{"compound": "B6P3BiSb2", "space_group": "P3m1", "method": "GGA-PBEsol", "formation energy [eV/atom]": 0.23}
{"compound": "monoclinic C₂₈Cl₁₄O₆", "space_group": "P2₁/c", "method": "SevenNet-0+D3(BJ) (machine-learned potential)", "formation energy [eV/atom]": -0.26}
{"compound": "monoclinic SrFeRhAs₂", "space_group": "C2", "method": "PET-OMat-S (machine-learned potential)", "bulk modulus [GPa]": 70}
{"compound": "Cd4MgO5", "space_group": "I4/m", "method": "GGA-PBEsol", "computed band gap [eV]": 0.00}
{"compound": "CsZnP", "space_group": "P-6m2", "system": "-0.8% uniaxial strain along [1-100]", "method": "vdW-DF2", "volume [Å³/atom]": 30.5}
{"compound": "orthorhombic FePt₂Mn", "space_group": "Pmmm", "method": "GGA-PBEsol", "remark": "not the ground state", "bulk modulus [GPa]": 185}
{"compound": "orthorhombic HfTa₂Rh₃Zn₆", "space_group": "Cmm2", "method": "GGA-PBEsol", "volume [Å³/atom]": 14.8}
{"compound": "cubic Rh₂₁B₆Sn₂", "space_group": "Fm3̄m", "method": "MACE-MPA-0 (machine-learned potential)", "volume [Å³/atom]": 12.8}
{"compound": "orthorhombic Ca₃GdNP₂", "space_group": "Immm", "method": "HSEsol", "computed band gap [eV]": 0.87}
{"compound": "orthorhombic LaCe₂In₂", "space_group": "Imm2", "system": "uniaxial strain ∥ [100]: +1.6%", "method": "GGA-PBEsol", "lattice constant a [Å]": 4.743, "lattice constant b [Å]": 7.377, "lattice constant c [Å]": 8.186, "density [g/cm³]": 7.524, "mean distance to the nearest neighbour [Å]": 2.946, "shortest distance from La to its first shell of neighbours [Å]": 3.182}
{"compound": "tetragonal Zr₂CoNiSb₂", "space_group": "P4̄m2", "system": "at the lattice parameters of Zr₂CoNiBi₂", "method": "MACE-MPA-0 (machine-learned potential)", "shear modulus (Hill average) [GPa]": 70.31, "Young's modulus (Hill average) [GPa]": 170.8, "elastic constant C11 [GPa]": 194.8, "elastic constant C12 [GPa]": 56.60, "elastic constant C13 [GPa]": 50.09, "elastic constant C33 [GPa]": 193.6}
{"compound": "rhombohedral ordered InAs₀.₂Sb₀.₈", "space_group": "R3̄m", "method": "GGA-PBEsol", "computed band gap [eV]": 0.00}